* ideal beta-cristobalite SiO₂: non-SCC DFTB (tight binding) lowest optical phonon at the zone centre (negative if imaginary) -103.1 cm⁻¹
* rhombohedral BiSbSTe₂ [R3m]: PET-OMat-S (machine-learned potential) lowest optical phonon at the zone centre (negative if imaginary) -52.92 cm⁻¹
* B3 ZnO, +3% biaxial strain in the (111) plane: LDA lowest optical phonon at the zone centre (negative if imaginary) 371.9 cm⁻¹
* tetragonal NaYPb₂O₆ [P4/mmm]: SevenNet-l3i5 (machine-learned potential) lowest optical phonon at the zone centre (negative if imaginary) -145.9 cm⁻¹
* cubic Cu₂O [Pn3̄m], +0.8% biaxial strain in the (110) plane: rigid-ion Morse (force field) lowest optical phonon at the zone centre (negative if imaginary) -31.25 cm⁻¹
* CdZnTe2 [P3m1], +3% biaxial strain in the (0001) plane, other dimensions held: PBEsol lowest optical phonon at the zone centre (negative if imaginary) 35.77 cm⁻¹
* orthorhombic LaHfNO₂ [Pmma]: MACE-MPA-0+D3(BJ) (machine-learned potential) lowest optical phonon at the zone centre (negative if imaginary) -223.9 cm⁻¹
* InGaSSe, sheet, +1.5% biaxial strain in its plane: PBEsol lowest optical phonon at the zone centre (negative if imaginary) 50.10 cm⁻¹